Calculated properties

rev-vdW-DF2 predicts that Mo((CH3)3CN)(N(CH3)2) adsorbed on Si-terminated Mo3Si(110) has a net Bader charge on the adsorbate of -0.96 e, a work function change on adsorption (one adsorbate per 1.35 nm²) of -0.94 eV and a highest harmonic wavenumber of the adsorbate of 3010 cm-1.
PBEsol (partly with r²SCAN force constants) + T-matrix and Boltzmann transport gives H on As's site in cubic BAs (space group F-43m) (neutral, H relaxed off the site, 1e20 defects/cm³) (remark: the same calculation in r2SCAN missed its lab check; from a small supercell, whose images affect the defect strongly) a lattice thermal conductivity at 300 K (with only the defect's mass change) of 210 W/(m K) and a lattice thermal conductivity at 300 K (with only the defect's force-constant change) of 92.9 W/(m K).
PBE0-D3(BJ)//ωB97X-D3(BJ) predicts that the gas-phase dissociative ionization e⁻ + Si(NH2)(NMe2)2 → Si(NH2)(NMe2)⁺ + NMe2 + 2 e⁻ (remark: not checked against measurements) has a thermochemical threshold energy at 0 K of 9.65 eV.
r²SCAN predicts that an In atom (bonded to 5 O; to 6 O without the defect; 3.61 Å from the defect) at interstitial H (charge -1; as a hydroxyl; nearest metals Ga at 2.5 Å, In at 2.7 Å, Ga at 2.8 Å, In at 3.0 Å and Zn at 3.1 Å) in In-Ga-Zn oxide (amorphous, 1:1:2 metal atomic ratio) (remark: not checked against measurements; a learned potential made the glass; the structure isn't a minimum in HSE06; metals trap two of the electrons, and in HSE06 such forms are almost never as stable as charge +1; includes a lasting rearrangement of the glass; without the cell's charged background, about 0.2 eV higher per unit of positive charge; with the core hole its sign may differ) has an initial-state In 1s binding-energy shift (relative to its element's mean in the defect-free film) of 0.45 eV and an initial-state In 1s binding-energy shift (relative to the same atom without the defect) of 0.13 eV.
PBEsol ΔSCF on r²SCAN+rVV10 geometries predicts that a Cl atom (bonded to 3 Ru of the surface; one of 2 alike) of reacted WCl5 (split into Cl3W (on Ru) and 2 × Cl (on Ru)) on bare Ru(0001) (coverage 0.99 per nm²) (remark: not checked against measurements; other products may be lower) has a core-level Cl 2p3/2 binding-energy shift (relative to Cl bonded to H in gaseous HCl, after adding the adsorbate-free surface's work function) of -3.29 eV.
scalar-relativistic CCSD(T) gives an isolated pair of neutral K and Mn atoms (lowest electronic state found, head-on collision, by centre-of-mass energy) (remark: not checked against measurements; less sure, as one determinant describes the pair poorly) a distance of closest approach (at 3 eV) of 2.109 Å.
PBEsol predicts that (Y, Ta)-codoped t-HfO2 (P42/nmc) with dopants on 3.12% and 3.12% of cation sites, respectively (fully relaxed, single Hf30YTaO64 SQS) (remark: not checked against measurements) has a shortest edge of the pseudocubic cell of 5.051 Å, a middle edge of the pseudocubic cell of 5.056 Å and a longest edge of the pseudocubic cell of 5.175 Å.
r²SCAN gives an O atom (neighbours Zn at 1.98 Å (which has 4 O), In at 2.11 Å (4 O), In at 2.19 Å (4 O), In at 2.31 Å (6 O); 2.42 Å from the defect) at an O vacancy (charge +1; the missing O was bonded to 3 In; nearest metals In at 2.0 Å, In at 2.0 Å, In at 2.3 Å, Zn at 3.4 Å and Zn at 3.5 Å) in amorphous indium zinc oxide with an atomic In:Zn ratio of 5:1 (remark: not checked against measurements; a learned potential made the glass; it may ionize in a larger cell; this form is never the stable one in HSE06) an isotropic ¹⁷O hyperfine coupling of -98.0 MHz, a principal ¹⁷O hyperfine value (smallest in size) of -86.0 MHz, a principal ¹⁷O hyperfine value (middle in size) of -87.0 MHz and a principal ¹⁷O hyperfine value (largest in size) of -122 MHz.